crystal & case & method & remark & ⁶⁷Zn quadrupolar coupling constant C_Q [MHz] & quadrupole asymmetry parameter η \\
\hline
amorphous InGaZnO$_{4}$ (a-InGaZnO$_{4}$) & Zn atom (bonded to 4 O; 3.41 Å from the defect) at interstitial H (charge -1; as H on metal; nearest metals In at 1.8 Å, Zn at 2.0 Å, Ga at 2.9 Å, Ga at 3.0 Å and Ga at 3.2 Å) & r2SCAN & such values missed their lab check; a learned potential made the glass; usually not the lowest form at this charge; includes a lasting rearrangement of the glass & -18.1 & 0.73 \\